DFT results

1. A15 Nb3Sb: r²SCAN r2SCAN resistivity of a square wire of width 8 nm at room temperature 104.3 μΩ·cm
2. Y2SnSbTe2 in P-4m2: r²SCAN r2SCAN resistivity of a square wire of width 8 nm at room temperature 56.2 μΩ·cm
3. Li4Pt3AuH4 in P4/mmm, no. 123: r²SCAN r2SCAN resistivity of a square wire of width 8 nm at room temperature 4.9 μΩ·cm
4. BaMg2Ag4Si2 in P4/mmm, no. 123: r²SCAN r2SCAN resistivity of a square wire of width 8 nm at room temperature 29.0 μΩ·cm